2H-CuScO2 (P63/mmc), -2% biaxial strain in the (0001) plane by GLLB-SC -> CBM effective mass 0.72 m₀
Ga$_2$Al$_2$P$_3$As (Pm), ε_[100] = -1.6%, uniaxial by r²SCAN+D4 -> CBM effective mass 0.30 m₀